Computed values

When the reaction HI* → H* + I* on Ir(111) precovered with 1.9 hfac per nm² (1.61 nm² cell, hfac: hexafluoroacetylacetonate) is calculated with rev-vdW-DF2 (remark: the saddle is mainly another motion than the bond's breaking), the d(I–H) at the transition state for the bond being cleaved is 1.68 Å, the abs(ν_imag) at the TS, rigid slab is 300 cm⁻¹, the net Bader charge of the adsorbate at the transition state is 0.30 e and the zero-point vibrational energy correction to the forward reaction barrier is -0.04 eV.